DFT results

SeTeY [Immm] | r2SCAN+rVV10 | L* value 67 | CIE a* 3 | CIELAB b* 18 | chroma C* 18
SmCH [C2/m] | DFT-r2SCAN | L* value 75 | CIE a* -2 | CIELAB b* 5 | chroma C* 6
zirconium monogermanide [Cmcm] | DFT-r2SCAN | L* value 76 | CIE a* 0.00 | CIELAB b* 4 | chroma C* 4
AuPdPt [C2/m] | DFT-r2SCAN | L* value 86 | CIE a* 1 | CIELAB b* 5 | chroma C* 5
La2Rh2Zn15 [R-3m] | DFT-r2SCAN | L* value 83 | CIE a* -1 | CIELAB b* 3 | chroma C* 3
Ag2Al7CaY2 [R-3m] | DFT-r2SCAN | L* value 82 | CIE a* -1 | CIELAB b* 2 | chroma C* 2
MgGaBi2 [P4/mmm] | r2SCAN+rVV10 | L* value 84 | CIE a* 3 | CIELAB b* -8 | chroma C* 9
CaCuLaRh [Amm2] | DFT-r2SCAN | L* value 77 | CIE a* 0.00 | CIELAB b* 0.00 | chroma C* 1